Computed values

Task: estimate the r2SCAN+rVV10 result for a surface Si atom (bonded to 3 N, and to C of the adsorbate; 0.3 Å below the adsorbate-free surface's top heavy atom) beside reacted hexafluoroacetylacetone (enol) (split into C5HF6O2 (on N and Si) and H (on N)) on clean (0001) surface of β-Si<sub>3</sub>N<sub>4</sub> (coverage 0.67 × 10¹⁴ cm⁻²) (remark: the surface is metastable, as it has a lower form; other products may be lower).
Answer: minimum Si–N bond length 1.72 angstrom, Si-N bond length (max) 1.78 angstrom and bond length between surface Si and adsorbate C 1.90 angstrom